Simulation summary

We ran ωB97M-V/SMD//B3LYP-D4 with 12 explicit outer waters on the aqueous half-reaction [TeOF2(OH)3]⁻ + 2 H⁺ + 2 e⁻ ⇌ [TeF2(OH)3]⁻ + H2O (remark: the method's mean absolute error on like measurements is 0.19 V) and found that its standard electrode potential vs SHE is 1.09 V.
When the oxygen–beryllium complex (O_As–Be_Ga) in zincblende gallium monoarsenide (F4̄3m) (charge -1, spin 1/2, about Cs symmetry, nucleus: As with 4 Ga at 2.46 Å, 6.21 Å from the atom with the most spin, mean of 2 alike) is calculated with PBEsol on HSE06 geometries (remark: this charge is never the stable one), the local spin population from Voronoi analysis is 0.017 electrons.
We ran HSE06 on Nb on Hf's site next to a vacancy of O in monoclinic HfO2 (P21/c) (charge -1, spin 1, on the O site with 4 Hf at a mean 2.20 Å, about C1 symmetry, nucleus: Hf with 6 O at 2.00 to 2.27 Å, 3.28 Å from the atom with the most spin) and found that its local spin population from Voronoi analysis is -0.008 electrons, its site-projected net spin of s character (PAW sphere) is -0.001 electrons, its PAW-sphere p spin population of the atom is -0.001 electrons and its Nd↑ − Nd↓ in the atom's PAW sphere is -0.002 electrons.
When a cobalt atom occupying an aluminum lattice site (Co_Al) in wurtzite aluminium nitride (P6₃mc) (charge -2, spin 1, about C1 symmetry, nucleus: N with 3 Al at 1.81 to 1.82 Å and 1 Co at 2.11 Å, 2.11 Å from the atom with the most spin) is calculated with HSE06 (remark: the sign means little, as η is near 1), the ¹⁴N quadrupole coupling constant e²qQ/h is -0.36 MHz and the quadrupolar asymmetry parameter ηQ is 0.94.
When cation-codoped polar orthorhombic ZrO₂ containing Al (6.25% of cation sites) and Ta (6.25% of cation sites) (epitaxially strained to the (001) plane of the polar phase at 0% biaxial strain, in its own lowest-energy orientation, single Zr₂₈Al₂Ta₂O₆₄ SQS) is calculated with r2SCAN+rVV10, the effective coordination number of Al is 5.7, the mean bond length around Al is 1.960 Å, the effective coordination number of Zr is 6.6, the mean bond length around Zr is 2.137 Å, the effective coordination number of Ta is 6.5 and the mean bond length around Ta is 2.036 Å.
When gaseous Hf(CH3CH(CH3)O)(N(CH3)2)3 is calculated with ωB97X-D3(BJ), the electric dipole magnitude is 0.60 D.
When an In atom (neighbours O at 2.12, 2.17, 2.17, 2.21 and 2.36 Å; H at 1.92 Å; nearest metal In at 3.14 Å; 1.92 Å from the defect) at an O vacancy holding one H (charge +1; as H on metal; the missing O was bonded to 3 In and 1 Zn; nearest metals In at 2.1 Å, In at 2.2 Å, Zn at 2.6 Å, In at 2.7 Å and Zn at 2.9 Å) in a-In–Ga–Zn–O with cation ratio In:Ga:Zn = 3:1:1 is calculated with LAK on r2SCAN geometries (remark: such values missed their lab check, which had only other elements; a learned potential made the glass), the ¹¹⁵In quadrupolar coupling constant C_Q is -76 MHz and the ηQ is 0.54.
When a lone Co adatom on two epitaxial Ni monolayers strained to the in-plane lattice of the underlying Cu(111) is calculated with RPBE (remark: not checked against measurements; the added element's arrangement is assumed), the lowest-barrier direction's hop activation energy is 0.113 eV.
When the reaction In-O + H2S → In-SH + H-O of one molecule with one In-O bond in In₂O₃ glass (attack at the In of one InO5 unit, on a typical 2.1 Å bond whose leaving O is shared by 4 In at 99°, 106° and 126° to it) is calculated with rev-vdW-DF2 on r2SCAN+rVV10 geometries (remark: the same calculation in r2SCAN+rVV10 missed its lab check on reaction energies; a learned potential made the glass; other bonds change too; the search is unsure in glasses with a metal; includes a lasting rearrangement of the glass), the energy of reaction from the separated gas molecule and glass, negative when energetically favored is 3.00 eV.
We ran r2SCAN ΔSCF on r2SCAN+rVV10 geometries on a surface Co atom (bonded to 9 Co, and to Hf of the adsorbate; 0.1 Å below the adsorbate-free surface's top heavy atom; one of 2 alike) beside intact adsorbed HfF4 on clean Co(0001) surface (θ = 1.19 nm⁻²) (remark: its lab check passed, but had no case like this; about the mean of a spin-split line) and found that its Co 2p3/2 CLS relative to the substrate component is -0.13 eV, its initial-state contribution to the substrate-referenced cobalt 2p3/2 binding-energy shift is -0.17 eV and its final-state relaxation term in BE(Co 2p3/2) − BE(substrate Co 2p3/2) is 0.04 eV.
We ran r2SCAN on HSE06 geometries on the yttrium–yttrium complex (Y_Al–Y_Al) in alpha-aluminum(III) oxide (R3̄c) (charge -1, spin 1/2, about C1 symmetry, nucleus: Y with 7 O at 2.09 to 3.02 Å, part of the defect, 3.25 Å from the atom with the most spin) and found that its local spin population from Voronoi analysis is 0.257 electrons.
We ran r2SCAN+rVV10 with HSE06 band edges on Ga on Bi's site in BiSbTe3 (P2/m) (an ordered alloy, in the growth that favours it most, with chemical potentials relative to the elements of -0.62 eV for Ga and -0.34 eV for Bi) (remark: an unsure finite-size correction; not checked against measurements) and found that its E_f(q = 0, EF = E_VBM) is 0.62 eV and its formation energy (EF = Eg/2) is 0.62 eV.
We ran rev-vdW-DF2 on the elementary step H₂O* ⟶ OH* + H* on a Rh(111) surface precovered with hexafluoroacetylacetonate at 1.3 nm⁻² (1.57 nm² cell, hfac: hexafluoroacetylacetonate) (remark: this method missed its lab check on clean surfaces' barriers; any barrier to entering the layer is left out) and found that its energy of the activated complex relative to the reactant in the gas phase is 0.23 eV.
We ran r²SCAN on an O atom (bonded to 2 Ga and 1 Zn; 3.62 Å from the defect) at an O vacancy (charge +2; the missing O was bonded to 2 Ga and 2 Zn; nearest metals Ga at 1.8 Å, Ga at 2.0 Å, Zn at 2.1 Å, Zn at 2.6 Å and Zn at 3.4 Å) in amorphous Ga-Zn oxide (Ga:Zn = 1:1) (remark: such values missed their lab check; a learned potential made the glass) and found that its electric quadrupole coupling constant C_Q of the O-17 nucleus is 5.62 MHz and its ηQ is 0.37.
We ran GGA-PBEsol on a single zinc adatom at the B-type step edge, with its triangular microfacet, on ruthenium (0001) and found that its step attachment energy at the ascending step edge, relative to the terrace (negative if bound to the step) is -0.554 eV.
When a shorted capacitor of tetragonal (P4mm) PbZr0.5Ti0.5O3 (001) between SrO-ended SrVO3(001) electrodes (17 cation planes thick, ending in (Zr,Ti)O2, ordered alloy, cubic perovskite SrVO3 strained to fit the film, abrupt single-domain model, planes counted from the interface that the polarization points away from) is calculated with r2SCAN+rVV10 (remark: not checked against measurements), the out-of-plane polar cation–anion displacement in cation layer 13 is 0.28 Å, the out-of-plane polar cation–anion displacement in cation layer 14 is 0.38 Å, the out-of-plane polar cation–anion displacement in cation layer 15 is 0.28 Å, the out-of-plane polar cation–anion displacement in cation layer 16 is 0.37 Å and the out-of-plane polar cation–anion displacement in cation layer 17 is 0.23 Å.
When gaseous SnF2Br2 (name: dibromodifluorotin) is calculated with binary-encounter-Bethe (BEB) theory on G0W0 levels//ωB97X-D3(BJ) (remark: this method missed its lab check), the maximum total ionisation cross section by electron impact is 12.8 Å².
We ran LC-ωPBE-D3(BJ)/SMD//B3LYP-D4 on the aqueous Si-O bond scission in Si(NH₂)₃-OSiH₃, a silicon oxynitride cluster, by HF in the presence of HCl (associative mechanism, 3 additional explicit waters, preformed etchant complex at 1 mol/L) (remark: this method missed its lab check) and found that its Gibbs free energy of the fourth transition state (H transfer) relative to the separated reactants at 25 °C is -69.8 kJ mol⁻¹, its relative Gibbs energy of intermediate 4 (adduct, 25 °C, separated reactants taken as zero) is -69.1 kJ mol⁻¹ and its product-complex free energy at 25 °C, referenced to the free reactants is -154.1 kJ mol⁻¹.
When a missing oxygen atom near the interface of o-HfO₂(100) on a-Al₂O₃ (5.8 Å inside o-HfO₂ from interface #2, site with 3 Hf neighbours) is calculated with HSE06 (remark: one site in one model; a metastable level; this method missed its lab check; includes rebonding), the vertical -1→-2 CTL above the VBM of o-HfO₂ is 6.17 eV, the relaxation energy after the vertical transition from charge -1 to -2 is 0.82 eV, the vertical -2→-1 CTL above the VBM of o-HfO₂ is 4.43 eV, the relaxation energy after the vertical transition from charge -2 to -1 is 0.92 eV and the configuration-coordinate difference ΔQ between the -1 and -2 charge states is 6.0 amu^½ Å.
We ran PBEsol ΔSCF on HSE06 geometries on a Si atom (bonded to 1 F at 1.60 Å and 3 Si at 2.32 to 2.34 Å; bonded to the added F; 1.1 Å into the Si from the interface) at a Si dangling bond (backed by three Si, a model of the Pb1 centre) with added F (charge 0; 0.4 Å into the Si from the interface) in a stack of Si4O5N2 on Si(001) (remark: atoms' shifts narrowly missed their lab check; one small model of the interface; the frozen core made Si's shifts 12% too large in test molecules) and found that its Si 2p core-level shift relative to the same atom in the defect-free structure is 0.96 eV, its Si 2p initial-state shift referenced to the same atom without the defect is 0.86 eV and its final-state (screening) contribution to the Si 2p binding energy shift relative to the same atom in the defect-free structure is 0.10 eV.
When the reaction Ge-Se + HCl → Ge-Cl + H-Se of one molecule with one Ge-Se bond in GeSe₂ glass (a single typical 2.38 Å bond between the attacked Ge (bound to 4 Se) and the leaving Se (bound to 2 Ge, bond angle 80°)) is calculated with PBE0-D3(BJ) on r2SCAN+rVV10 geometries (remark: not checked against measurements; a learned potential made the glass), the ΔE(free molecule + empty glass → pre-reaction complex) is -0.46 eV.
When one additional He atom incorporated in an amorphous Ti₃₅Si₂₂N₄₃ matrix (in one cell, at the most stable site, with nearby atoms N 2.47, Ti 2.49, N 2.58, N 2.60, N 2.66, Si 2.69, Si 2.75, N 2.76, N 2.76, Si 2.78, Ti 2.90, Ti 2.97, Ti 3.10, Ti 3.14 Å away) is calculated with r²SCAN (remark: a learned potential made the glass), the lowest of the three He vibrational frequencies with host atoms fixed is 261 cm⁻¹, the median of the three helium vibration frequencies in the frozen-host approximation is 373 cm⁻¹ and the helium vibrational wavenumber in the fixed host (highest of three modes) is 423 cm⁻¹.
We ran r2SCAN+rVV10 on the band of the rock of GeH2 bonded to Ge (mixed with the rock of GeH2 bonded to two Ge; one mode per cell) at the reacting site after the step Ge2H6(g) → Ge2H5* + H* (at neighbouring atoms of two dimers in one row (bare Si and bare Ge)) on (2×1) reconstruction of clean Si(001) (cell covering 2.4 square nanometres) (remark: the product may have lower forms) and found that its band composition (share of the assigned motion) is 50 %.
When an O atom (bonded to 2 Ga; to 1 In and 2 Ga without the defect; 1.55 Å from the defect) at interstitial H (charge -1; as a hydroxyl; nearest metals Ga at 2.4 Å, Ga at 2.5 Å, Ga at 2.5 Å, In at 2.9 Å and Ga at 3.2 Å) in amorphous indium-gallium oxide (1:2 In:Ga) is calculated with r²SCAN (remark: such values missed their lab check; a learned potential made the glass; metals trap two of the electrons, and in HSE06 such forms are almost never as stable as charge +1), the electric quadrupole coupling constant C_Q of the O-17 nucleus is 4.26 MHz and the ηQ is 0.69.
When an ordered monolayer of the alcohol C12H26O (R-OH → RO* + H*, R = dodecyl, H* on a surface anion) on clean RuO₂(110) surface is calculated with r2SCAN+rVV10 on rev-vdW-DF2 geometries (remark: not checked against measurements; r2SCAN+rVV10's magnetism here may be an artefact; a small difference, which magnifies errors; at one density or more, protons moved, so the layer isn't quite the equation's product; at one density or more, without spin, though the layer may be magnetic), the incremental reaction energy per added molecule (3.40 → 5.10 nm⁻², negative if exothermic) is -1.9 eV.
When interstitial H in TiTaN2 (I41/amd) (most stable site, H next to 2 Ta and 2 Ti and 4 N, H taken from H2 gas) is calculated with r2SCAN+rVV10 on rescaled r2SCAN geometries (remark: not checked against measurements; the real crystal is probably full of vacancies, unlike this ideal one), the solution energy without ZPE correction is 1.94 eV and the impurity solution energy after r2SCAN zero-point correction is 2.09 eV.
When C_i near SiO₂/4H-SiC on the polar (0001) and (0001̄) faces (model 3) (0.9 Å into the amorphous SiO2 from interface 1, the Si face, (0001), of 4H-SiC against SiO2, bonded to 1 C + 1 H at charge +2, bonded to 1 C + 1 H + 1 Si at charge -2) is calculated with r²SCAN (remark: one site in one model; the defect moves or rebonds away from this site; the same calculation in HSE06 missed its lab check), the ε(+1/0) − E_VBM, 4H-SiC is 0.56 eV.
When the protonolysis reaction Sn(CH₃)₂Cl₂(g) + HCl(g) → Sn(CH₃)Cl₃(g) + CH₄(g) is calculated with transition-state theory with Eckart tunneling on CCSD(T)//ωB97X-D3(BJ) (remark: the same calculation in ωB97M-V missed its lab check on rates; its basis overbinds saddles with such heavy atoms, so the barrier is probably too low), the log₁₀ of the rate coefficient in cm³ molecule⁻¹ s⁻¹ at 100 °C in the high-pressure limit is -30.7, the log₁₀ of the rate coefficient in cm³ molecule⁻¹ s⁻¹ at 200 °C in the high-pressure limit is -27.1, the log₁₀ of the rate coefficient in cm³ molecule⁻¹ s⁻¹ at 300 °C in the high-pressure limit is -24.6 and the log₁₀ of the rate coefficient in cm³ molecule⁻¹ s⁻¹ at 400 °C in the high-pressure limit is -22.9.
When perovskite (CaTiO₃)_8 containing 1 Ca-site Sr and 1 Ti-site Zr (one quasi-random atomic arrangement, lattice vectors frozen at their stress-free values, symmetry P1, pseudo-cubic axes a, b, c from shortest to longest, one domain at 0 K) is calculated with r2SCAN+rVV10 with PBEsol's Born charges and ε∞ (remark: this method missed its lab check; the perovskite cell's tilts and polarity may come from its cation order; the cell is polar, so this may be a frozen ferroelectric's response; r2SCAN+rVV10 overestimates undoped CaTiO3's permittivity), the smallest eigenvalue of the static dielectric tensor is 95.9, the middle principal value of the diagonalised static permittivity tensor is 162 and the maximum principal static relative permittivity is 192.
When a C atom (in C10H16, which has no bond to the surface; bonded to 3 H and C; one of 5 alike) of reacted Sr(C5Me5)2 (split into C10H15Sr (on O) and C10H16 (with H from the slab, with no bond to the surface)) on α-cristobalite SiO2(101) with 4.9 single silanols per nm² (coverage 0.61 per nm²) is calculated with r2SCAN on r2SCAN+rVV10 geometries (remark: other products may be lower), the ground-state q_Bader(C) is 0.05 e, the QTAIM charge of C in the presence of the core hole, including the hole's charge is -1.10 e, the adsorbate's uptake of Bader electrons in response to core ionisation (overstates the charge transfer) is 0.05 and the difference between the highest and lowest initial-state C 1s shifts of like atoms is 0.30 eV.
When the reaction N-WCl4* + N2H4 → N-WCl3(NHNH2)* + HCl (co-reactant's ligand exchange; following N-H* + WCl5 → N-WCl4* + HCl; the grafted W is bonded to one N of the surface; one surface proton has also moved) on β-Si3N4(0001) with 6.0 NH2 and 6.0 NH per nm² (1.50 nm² cell) is calculated with r2SCAN+rVV10 (remark: not checked against measurements), the E_ads of the unreacted molecule (negative = bound) is -1.11 eV, the E_rxn (separated products vs. separated reactants) is 0.56 eV, the energy of reaction from isolated reactants to isolated products, at the best site identified is 0.35 eV, the E_rxn with the gaseous product still adsorbed, relative to the separated reactants is 0.10 eV and the desorption energy of the gas-phase product is 0.45 eV.
We ran HSE06 on the strontium–niobium complex (Sr_Zr–Nb_Zr) in monoclinic zirconium(IV) oxide (P2₁/c) (lowest-energy structure taken separately for each charge) (remark: not checked against measurements) and found that its lowest principal elastic dipole moment at charge -1 and EF = Ev (positive sign: defect expands the lattice) is 8.1 eV, its elastic dipole tensor, middle principal component, q = -1, EF at VBM, positive if the defect expands the lattice is 10.3 eV and its elastic dipole tensor, max. principal value (q = -1, EF at VBM, > 0 for expansion) is 17.8 eV.